Calculated properties

| formula | space group | method | longitudinal speed of sound in a polycrystal [km/s] | transverse speed of sound in a polycrystal [km/s] | elastic Debye temperature [K] |
|---|---|---|---|---|---|
| NaBa2O6I | Fm-3m | DFT-PBEsol | 5.094 | 2.945 | 397.6 |
| InAlGa₂P₂Sb₂ | #1 | PET-OMAD-S (machine-learned potential) | 4.588 | 2.541 | 287.3 |
| La2Zn2SiGe | C2/m | DFT-PBEsol | 5.025 | 3.053 | 358.2 |
| Co7Ga3 | C2/m | DFT-PBEsol | 5.634 | 2.672 | 401.1 |
| BaSr2TeS2 | Cc | HSE12s | 4.208 | 2.447 | 252.8 |
| RuIrCo₄ intermetallic | #38 | DFT-PBEsol | 5.988 | 3.267 | 478.6 |
| MgCdZnHgS₄ | #82 | DFT-PBEsol | 4.353 | 2.060 | 243.2 |
| EuAgCuGe₂ (europium silver copper germanide) | #22 | DFT-PBEsol | 4.176 | 2.303 | 288.5 |
| Al₂B₄As₃PSb₂ | #8 | PET-OMAD-S (machine-learned potential) | 6.022 | 3.490 | 442.6 |
| Ba4SeSTe2 | Pmm2 | DFT-PBEsol | 3.563 | 2.019 | 199.6 |
| BaFeN₃ (barium iron nitride) | #12 | DFT-PBEsol | 3.929 | 1.691 | 216.4 |
| La3PdPt3Ga4 | Imm2 | DFT-PBEsol | 3.653 | 1.565 | 191.8 |
| Cr₃Co₅ intermetallic | #65 | DFT-PBEsol | 7.327 | 4.146 | 630.9 |
| MoW₃Rh₈ intermetallic | #8 | DFT-PBEsol | 6.043 | 3.331 | 458.0 |
| Hf2Bi3Sb3 | Cm | DFT-PBEsol | 3.413 | 1.895 | 213.4 |
| InAl₂P₂Sb | #44 | DFT-PBEsol | 5.309 | 2.883 | 329.4 |
| Rh4Ni | C2/m | DFT-PBEsol | 6.365 | 3.606 | 507.9 |
| Cd₃SnPb₂As₃Sb₃ | #8 | DFT-PBEsol | 3.110 | 1.493 | 157.9 |
| NiGe₂ (nickel digermanide) | #225 | MACE-MPA-0 (machine-learned potential) | 4.781 | 2.233 | 296.2 |
| Rb2KNaCu2As2 | Pm | DFT-PBEsol | 2.882 | 1.488 | 164.2 |
| Ni₅Pd₃Cu₄Sn₄ intermetallic | #47 | DFT-PBEsol | 4.823 | 2.250 | 315.1 |
| RaF2 | Fm-3m | DFT-PBEsol | 3.540 | 1.811 | 218.4 |
| In₄Ga₂SbP₅ | #5 | PET-OMAD-S (machine-learned potential) | 4.614 | 2.502 | 284.8 |
| Sc₂Rh₄ZnAgB | #107 | DFT-HSE06 | 5.215 | 2.519 | 345.7 |